First-principles data

1. zirconium trichloride (ZrCl<sub>3</sub>) in P6<sub>3</sub>/mcm: GGA-PBE (remark: doubtful) D(E) averaged from about 0.2 eV below to about 0.2 eV above E<sub>F</sub> 0.386 states/eV per atom
2. W<sub>4</sub>FeNiB<sub>4</sub> in C2/m, +3% biaxial strain in (100), no Poisson relaxation: GGA-PBEsol D(E) averaged from about 0.2 eV below to about 0.2 eV above E<sub>F</sub> 0.420 states/eV per atom, ΔE vs. the undeformed cell 44.05 meV/atom, mean biaxial stress (tension positive) 21.67 GPa
3. L21 Co<sub>2</sub>MnSi: GGA-PBEsol D(E) averaged from about 0.2 eV below to about 0.2 eV above E<sub>F</sub> 0.300 states/eV per atom, ⟨v<sub>F</sub>⟩ 5.189 10⁵ m/s, electron spin polarization in an energy window around E<sub>F</sub> 97.04 %, modulus of rigidity (Hill average) 120.2 GPa, polycrystalline Young's modulus (Hill) 309.9 GPa, c<sub>11</sub> 350.1 GPa
4. C49-titanium disilicide, +0.75% uniaxial deformation along [010]: DFT-LDA D(E) averaged from about 0.2 eV below to about 0.2 eV above E<sub>F</sub> 0.260 states/eV per atom
5. Hf<sub>2</sub>S<sub>2</sub>SeTe, two-dimensional crystal, in-plane strain: -2.4%, biaxial: GGA-PBEsol D(E) averaged from about 0.2 eV below to about 0.2 eV above E<sub>F</sub> 0.190 states/eV per atom, ΔE vs. the undeformed cell 11.70 meV/atom, average in-plane stress (tensile positive) -1.919 N/m
6. TiCoAl<sub>2</sub> in I4/mmm: r²SCAN+rVV10 D(E) averaged from about 0.2 eV below to about 0.2 eV above E<sub>F</sub> 0.566 states/eV per atom, ⟨v<sub>F</sub>⟩ 2.689 10⁵ m/s, electron spin polarization in an energy window around E<sub>F</sub> 54.61 %, largest local spin magnetic moment μ<sub>spin</sub> 0.719 μ_B
7. Co<sub>2</sub>Cu in I4/mmm: RPBE D(E) averaged from about 0.2 eV below to about 0.2 eV above E<sub>F</sub> 0.920 states/eV per atom, ⟨v<sub>F</sub>⟩ 3.496 10⁵ m/s, electron spin polarization in an energy window around E<sub>F</sub> -67.99 %, largest local spin magnetic moment μ<sub>spin</sub> 1.606 μ_B
8. TaMo<sub>5</sub> in P2/m, +1.5% uniaxial deformation along [010]: DFT-LDA D(E) averaged from about 0.2 eV below to about 0.2 eV above E<sub>F</sub> 0.511 states/eV per atom, ΔE vs. the undeformed cell 2.889 meV/atom, tension-positive uniaxial stress 4.188 GPa